DFT results

When Si: silicon with 2 Pt and 2 H added, in charge state −2, structure 4dc71c is calculated with r2SCAN, the total energy change from the initial state is -0.82 eV.